La2MgSi2 (P4/mbm, #127); r2SCAN; Im ε_inter at ħω = 3 eV: 13; Im ε_inter at ħω = 5 eV: 8.1
Fe7Ir (I4/mmm, #139); r2SCAN; Im ε_inter at ħω = 3 eV: 17; Im ε_inter at ħω = 5 eV: 6.5
SrLaSn6 (R-3m, #166); r2SCAN; Im ε_inter at ħω = 0.5 eV: 141; Im ε_inter at ħω = 0.75 eV: 83; Im ε_inter at ħω = 1 eV: 53; Im ε_inter at ħω = 1.25 eV: 39; Im ε_inter at ħω = 1.5 eV: 30; Im ε_inter at ħω = 2 eV: 21
Ca2Pd4ZnGe3 (P-4m2); r2SCAN; Im ε_inter at ħω = 3 eV: 5.0; Im ε_inter at ħω = 5 eV: 5.9